According to r²SCAN+rVV10, the reaction O-H* + Hf(NMe2)4 → O-Hf(NMe2)3* + HNMe2 (Hf(NMe2)4 = tetrakis(dimethylamido)hafnium) at a full inhibitor layer of (dimethylamino)trimethylsilane (bound by SiMe3(NMe2) + H* → SiC3H9* + C2H7N; 2.5 per nm²) on amorphous HfO2 with 6.7×10¹⁴ OH/cm² (A = 1.19 nm² per cell) (remark: one patch of a glass that a learned potential made) has a reacting H-N distance at the transition state of 1.50 Å, a reacting Hf-O distance at the transition state of 2.24 Å, a reacting O-H distance at the transition state of 1.10 Å and a reacting Hf-N distance at the transition state of 2.23 Å.